Simulation summary

tin oxide (Sn$_3$O$_4$) (space group P2$_1$/c, monoclinic) was studied in r2SCAN+rVV10, where its unit cell dimension a equals 8.144 angstrom, its unit cell dimension b equals 4.844 angstrom and its unit-cell edge length c equals 5.751 angstrom.